compound	space group	system	theory	remark	result
reaction NH* + O* → OH* + N* on Mo/Si-terminated tetragonal MoSi2(110)	-	-	harmonic transition-state theory on rev-vdW-DF2	this method missed its lab check on barriers	log10 of the forward rate constant in s⁻¹ at 200 °C, per site at unit coverages 0.8; log10 of the forward rate constant in s⁻¹ at 300 °C, per site at unit coverages 2.9; log10 of the forward rate constant in s⁻¹ at 400 °C, per site at unit coverages 4.3; log10 of the backward rate constant in site⁻¹ s⁻¹ at 300 °C and unit coverages 7.7
aqueous GeF3-OGe(OH)3 + F⁻ reaction (Ge–O cleavage, GeO2 cluster model)	-	3 extra explicit H2O, [etchant] = 1 M, associative pathway	LC-ωPBE-D3(BJ)/SMD//B3LYP-D4	this method missed its lab check	Gibbs free energy of the fourth transition state (Ge-O bond cleavage) relative to the separated reactants at 25 °C -40.8 kJ/mol; product-complex free energy at 25 °C, referenced to the free reactants -69.3 kJ/mol
Mo(110) with half a monolayer of O adsorbed at three-fold hollows in a (2×1) pattern	-	Br atom (bonded to Hf, and to 2 Mo of the surface; one of 2 alike) of intact adsorbed HfBr4, coverage = 0.89/nm2	RPBE ΔSCF on r²SCAN+rVV10 geometries	its lab check passed, but had no case like this; partly dissociated, with a bond stretched by over 18%	EB(Br 3d5/2) (EF = 0, calibrated to one experimental line) 69.03 eV
an isolated pair of neutral Ti and Cr atoms	-	lowest electronic state found, relative to the separate atoms	scalar-relativistic Hartree-Fock	not checked against measurements	potential energy of interaction with the atoms 1.8 Å apart 4.380 eV
clean a-InGaZnO4 slab	-	surface Zn atom (bonded to 3 O, and to Xe of the adsorbate; 1.9 Å below the adsorbate-free surface's top heavy atom) beside reacted XeF2 (split into Xe (on Zn) and 2 × F (on Ga)), coverage = 0.86/nm2	PBEsol ΔSCF on r²SCAN+rVV10 geometries	its lab check passed, but had no case like this; one small patch, and a learned potential made the glass; its calibration, in a metal, may not carry over; other products may be lower	Zn 2p3/2 binding energy (referenced to the vacuum level of the adsorbate-free surface, calibrated to one measured line) 1027.55 eV
wurtzite GaN	P63mc	F_{i} defect, charge +1, atom: N with 1 F at 1.52 Å and 3 Ga at 1.96 to 2.00 Å, 1.5 Å from the defect	r²SCAN ΔSCF	such values missed their lab check	initial-state component of the nitrogen 1s XPS chemical shift, referenced to the defect-free host 2.65 eV
diamond cubic Si	Fd-3m	Ag_{i} defect, in the q = +1 charge state	DFT-HSE06	-	distance between Ag and its 4 nearest Si neighbours 2.49 Å; Ag–Si stretching force constant for the 4 nearest Si neighbors 4.8 eV/Å²; Ag–Si distance (5th to 10th nearest Si atoms) 2.77 Å; radial spring constant between silver and the 5th to 10th closest silicon atoms 1.9 eV/Å²
Cl-substituted, initially bare wurtzite ZnO(10-10) (0.7 O nm⁻² removed, 2 Cl added per O removed)	-	reaction O(surface) + Cl2(g) → 2 Cl(surface) + 1/2 O2(g), lateral cell area of 1.34 nm²	r²SCAN+rVV10	not checked against measurements	integral reaction energy at this coverage, averaged from zero coverage -1.96 eV